- YMnZn11 (C2/m): r2SCAN meta-GGA N(E_F) 0.22 per eV per atom
- Sr₃Zn₄Sn₂ (C2/m, #12): r2SCAN meta-GGA lightness in the CIE L*a*b* color space 78, CIE 1976 a* coordinate 3, CIE 1976 b* coordinate 13, chroma (C*_ab) 13